Task: estimate the HSE result for V_O + H near the interface of a-SiO₂ on a-InGaZnO₄ (model 2) (6.6 Å into the amorphous InGaZnO4 from interface 1) (remark: one site in one model; the passivant doesn't stay bonded at the defect; includes a wider rearrangement of the stack; its depth differs with its charge; not checked against measurements).
Answer: energy to release H to an interstitial site 5.0 Å into amorphous InGaZnO₄, Fermi level at the CBM of amorphous InGaZnO₄ 1.17 eV